With r2SCAN+U, we obtain for ZnNiPdO₄ (Imma) a density of states effective mass for electrons of 0.63 mₑ, a Nc at 300 K of 1.3e+19 per cm³, a gap to the next-higher conduction band in the same spin channel of 0.00 eV, a valence-band hole effective mass of 2.3 mₑ, a hole density-of-states effective mass of 5.0 mₑ and a NV (300 K) of 2.8e+20 per cm³.
Calculations on NaLiCoBr₄ (I4̄) with r2SCAN+U+rVV10 shifted to the HSE06 gap yield an optical absorption edge at 1 μm⁻¹ (direct transitions only) of 4.40 eV, a calculated energy difference ΔE (absorption onset minus band gap) of 0.31 eV, an optical absorption edge at 10 μm⁻¹ (direct transitions only) of 4.46 eV, an α_dir(589 nm) of 0.00 per μm and an ideal solar cell efficiency η (thickness L = 0.5 μm, direct absorption) of 0.0 %.
Calculations on Co4Pt5 (I4/mmm) with r2SCAN + spin-orbit coupling yield a MCA constant of 4.90 MJ/m³, an E_MCA of 0.93 meV per magnetic atom, a magnetocrystalline anisotropy field μ₀H_A of 14 T, a magnetic hardness parameter κ of 2.73, an upper bound on (BH)_max of 164 kJ/m³ and a spin part of the magnetisation of 0.91 T.
Calculations on Ni3Te2Se4 (C2/m) with r2SCAN yield a Vzz at the Te nucleus of 38.5 ×10²¹ V/m² and an electric field gradient asymmetry η at the tellurium nucleus of 0.14.
With r2SCAN, we obtain for PtGeO₄ (P2/m) a C44 of 150 GPa, a C55 of 251 GPa, a C66 of 137 GPa, a C15 of -45.8 GPa, a C25 of 63.1 GPa and a C35 of -35.7 GPa.
With r2SCAN, we obtain for Ca₂ZnAl (Fm3̄m) a N(EF) of 0.53 per eV per atom.
Calculations on MgPd₂Au (Fm3̄m) with r2SCAN yield a density of states at the Fermi energy including spin-orbit interaction of 0.20 per eV per atom.
With r2SCAN, we obtain for LaMnNi₄ (Cmmm) a reflectivity (450 nm) of 55 %, a reflectivity (550 nm) of 56 %, a reflectivity (633 nm) of 59 % and a reflectivity (650 nm) of 60 %.
With r2SCAN, we obtain for AgF₃ (P6₁22) a Vzz at the Ag nucleus of -25.3 ×10²¹ V/m² and an electric field gradient asymmetry η at the silver nucleus of 0.01.
Calculations on Zr₄PtZn₃ (Pmm2) with r2SCAN yield a real part of the relative permittivity at 633 nm of -2.5 and an imaginary relative permittivity (2nk) at 633 nm of 15.
With r2SCAN, we obtain for AgIn3Sn2 (Cmmm) a partial DOS of Ag 4d states at EF per eV and Ag atom of 0.058, a partial DOS of In 5s states at EF per eV and In atom of 0.14, a partial DOS of In 5p states at EF per eV and In atom of 0.28, a partial DOS of Sn 5s states at EF per eV and Sn atom of 0.092 and a partial DOS of Sn 5p states at EF per eV and Sn atom of 0.40.
With r2SCAN, we obtain for ScNi₆Sn₆ (P6/mmm) a L* of 77, an a* of -1, a color parameter b* of 3 and a colour coordinate C* (CIELAB) of 3.